At the LC-ωPBE-D3(BJ)/SMD//B3LYP-D4 level, the aqueous cleavage of the Si-B bond of SiH2(OH)-BH3⁻ (a cluster model of boron-doped silicon) by F⁻ (3 further explicit waters, etchant at 1 mol/L, direct path with no adduct) (remark: this method missed its lab check; the change with temperature is unreliable; continuum solvation is poor at so high a charge) shows a log10(k_Eyring/s⁻¹) per bond at 80 °C with 1 mol/L etchant of -12.1.

At the r2SCAN+rVV10 level, the etch step (*N)3SiF + H2O(g) → (*N)2SiF(OH) + *NH (H2O breaking the Si-N back bond) on F/NH-terminated a-Si3N4 (4.3 F/nm², 4.3 NH/nm²) (at the Si that starts bonded to F at 1.58, N at 1.73, N at 1.77 and N at 1.80 Å, whose 1.80 Å bond breaks, 1.16 nm² cell) (remark: one patch of a glass that a learned potential made; one site of one small amorphous model; the surface is metastable, as it has a lower form) shows a ZPE correction to Ea (adsorbed state → TS) of -0.04 eV, a ΔZPE (separated reactants → TS) of 0.06 eV and a ΔE_ZPE of adsorption into the pre-reaction state of 0.1 eV.

According to r2SCAN+rVV10, a free-standing (001) film of 8 cation layers cut from polar orthorhombic (Pca21) ZrO2 (polar axis c, with 2 × (O replaced by 2 F) on each face per 27 Å² cell, faces named by its polarization as cut) (remark: not checked against measurements; the film left that phase as it relaxed, and what it became depends on the search) has a slab excess energy over the bulk crystal and isolated HF and H2O at 0 K, divided by the combined area of both faces of -1.410 J m⁻², a relative energy (references: monoclinic P21/c bulk, free HF and free H2O, 0 K) of -258.9 meV per cation and an E_vac(P+ face) − E_vac(P− face) of 0.01 eV.

At the RPBE-D3//r2SCAN+rVV10 level, TiCl4/monolayer MoSe2, freestanding (coverage 0.66 per nm², intact) (remark: not checked against measurements) shows a binding energy to the surface (negative if bound) of -0.50 eV.

At the rev-vdW-DF2 level, an ordered monolayer of the thiol C11H24OS (R-SH → RS* + H*, R = 11-hydroxyundecyl, H* on a surface anion) on bare (111) surface of Cu2O (4.84 molecules per nm², 3 per cell) (remark: not checked against measurements; a non-stoichiometric surface may be more stable; the molecules pull a cation off the surface, and may etch it) shows a per-molecule reaction energy ΔEr (from the uncoated surface and gaseous reactant, ΔEr < 0 favorable) of -2.65 eV and an areal reaction energy ΔE/A (uncoated surface and gas as reference, ΔE < 0 favorable) of -12.8 eV/nm².

At the r2SCAN+rVV10 on rev-vdW-DF2 geometries level, an ordered monolayer of the sulfonic acid C18H38O3S (R-SO3H → RSO3* + ½ H2, R = octadecyl) on bare Cu(100) surface (5.26 molecules per nm², 2 per cell) (remark: this kind of calculation missed its lab check; such changes were mostly too negative) shows a work function difference (coated minus uncoated) of -0.62 eV.

According to DFT-r2SCAN, a Ga atom (bonded to 5 O; to 4 O without the defect; 3.90 Å from the defect) at an O vacancy holding one H (charge +1; as H on metal; the missing O was bonded to 3 Ga; nearest metals Ga at 1.7 Å, Ga at 2.0 Å, Ga at 2.2 Å, Ga at 3.5 Å and Ga at 3.5 Å) in a-InGaZnO (In:Ga:Zn = 1:3:2) (remark: such values missed their lab check; a learned potential made the glass; the sign means little, as η is near 1) has a quadrupole interaction constant C_Q of the ⁷¹Ga nucleus of 24.9 MHz and a ηQ of 0.91.

At the DFT-HSE06 level, trivalent Ge center back-bonded to two Ge atoms and one O atom near the Ge(001)/Al2O3 interface (0.2 Å into the Ge from interface 2, the lower (001) face of Ge against Al2O3) (remark: one site in one model; a metastable level; this method failed its lab check on Si and SiC) shows a charge transition level above the Ge VBM for 0 → -1, at the fixed geometry of the initial charge state of 0.67 eV, an energy gained by relaxing the defect in charge state -1 from the geometry of charge state 0 of 0.51 eV and a ΔQ between the relaxed geometries of charge states 0 and -1 of 5.1 amu^½ Å.

According to DFT-r2SCAN, the (21-33) twin boundary in WC-type WC (remark: not checked against measurements) has a separation energy of 4.69 J m⁻².

At the DFT-r2SCAN level, Zr on Si's site in alpha-quartz SiO2 (P3221) (remark: the spin is unsure) shows a no. of unpaired electrons for defect charge +1 of 1, a no. of unpaired electrons for defect charge 0 of 0.0 and a no. of unpaired electrons for defect charge -2 of 0.0.

According to r2SCAN+rVV10//rev-vdW-DF2, the CH3C(CH2)CC(CH2)CH3* + O* → CH3C(CH)CC(CH2)CH3* + OH* step on the (10-11) surface of Ru (remark: not checked against measurements) has a ΔE_rxn (species adsorbed separately) of -0.06 eV.

At the r2SCAN + Boltzmann transport with electron-phonon scattering level, epsilon-InAu3 (axes a < c < b) (remark: this method missed its lab check on Hall coefficients for a constant mean free path; may not be converged) shows an initial slope dρ_H/dB of the ordinary Hall resistivity for B ∥ a at 295 K (negative if electron-like) of -0.307 ×10⁻¹⁰ m³/C, an ordinary Hall coefficient for B ∥ b and ωcτ ≪ 1 at 295 K (RH < 0 for electrons) of -0.263 ×10⁻¹⁰ m³/C, a low-field ordinary Hall coeff. (295 K, B ∥ c, n-type negative) of 0.070 ×10⁻¹⁰ m³/C, a 295 K ordinary Hall coeff. (low field, avg. over directions, − for electrons, + for holes) of -0.167 ×10⁻¹⁰ m³/C and a 295 K Hall mobility calculated from directional means (phonon scattering only) of 1.5 cm²/(V s).

According to harmonic transition-state theory on optB88-vdW//rev-vdW-DF2, the surface step RuI3(ads) → RuI2(ads) + I(ads) on CsCl-structured RuSi(110) with mixed Ru/Si termination (remark: the same calculation in rev-vdW-DF2 missed its lab check on barriers) has a log10 of the forward rate constant in s⁻¹ at 200 °C of 10.9, a log10 of the forward rate constant in s⁻¹ at 300 °C of 11.2, a log10 of the forward rate constant in s⁻¹ at 400 °C of 11.4 and a base-10 logarithm of the per-site reverse rate constant in s⁻¹ at 300 °C and unit coverages of 10.6.

At the ωB97X-D3(BJ) level, gaseous SiHCl shows an electric dipole moment of 1.05 D.

According to PBE0-D3(BJ), the gas-phase reaction Ni(dmp)2 → Ni(dmp) + dmp (dmp: 3-dimethylaminopropyl) has a Ni-C bond length to the leaving ligand in the reactant of 1.906 Å, a Ni-N bond length to the leaving ligand in the reactant of 2.108 Å, a summed Wiberg-Mayer bond order to the departing ligand of 0.89, an atoms-in-molecules (AIM) charge on the leaving ligand in the reactant of -0.27 e and a vertical bond dissociation energy, electronic energy only of 367 kJ/mol.

According to DFT-PBEsol, a supported W_3 cluster on bare ZrN(100) (lowest form found, unreacted with the surface) (remark: the same calculation in r2SCAN+rVV10 missed its lab check) has a per-atom dissociation energy of the supported cluster into isolated adatoms of 1.43 eV, a ΔE for detaching one adatom to infinite separation on the surface of 2.01 eV, an energy per atom relative to the bulk metal of 2.92 eV and a per-atom atomisation energy of the adsorbed cluster into gas-phase atoms, leaving the clean slab of 6.22 eV.